DFT results

r²SCAN+rVV10 gives an atomically thin sheet of MoTe$_2$ [P-6m2] (3L) (remark: doubtful) a hole mass (harmonic mean over directions) of 2.390 m_e. r²SCAN+SOC predicts that neutral v$_\text{Al}$ (site 1 of 2) in Al$_3$Ta$_2$Hf$_4$C$_3$ [C2/c] (24-atom simulation cell) has a density of states within about 0.4 eV of the Fermi level of 0.435 states/eV per atom. MACE-MPA-0 (machine-learned potential) gives neutral Zn$_\text{Au}$ in InZn$_3$Au$_4$ [P4/mmm] (32-atom cell, chemical potentials of the pure elements) a formation energy of 0.29 eV. hybrid DFT (HSE06) predicts that neutral v$_\text{Pd}$ (site 3 of 3) in NiPd$_3$Se$_6$ [R3] (30-atom simulation cell) has a density of states within about 0.4 eV of the Fermi level of 0.412 states/eV per atom.